Calculated properties

Si₂H₆* dissociation into SiH₃SiH₂* + H* on the Rh(111) surface at an acac coverage of 1.9 nm⁻², 1.57 nm² cell, acac: acetylacetonate
functional: rev-vdW-DF2
remark: the saddle is mainly another motion than the bond's breaking
Si–H distance in the transition state, breaking bond: 1.58 Å
imaginary frequency of the transition state (magnitude, rigid slab): 24 cm-1
q_ads(TS), net Bader charge: 0.14 e
ZPE difference between transition state and initial state: 0.00 eV

an isolated pair of neutral Be and W atoms, lowest electronic state found, head-on collision, by centre-of-mass energy
functional: scalar-relativistic CCSD(T)
remark: not checked against measurements; lacks spin-orbit coupling, which matters here
internuclear separation at closest approach for E = 1 eV: 1.762 Å
internuclear separation at closest approach for E = 3 eV: 1.585 Å
internuclear separation at closest approach for E = 10 eV: 1.303 Å
internuclear separation at closest approach for E = 30 eV: 1.042 Å
internuclear separation at closest approach for E = 100 eV: 0.792 Å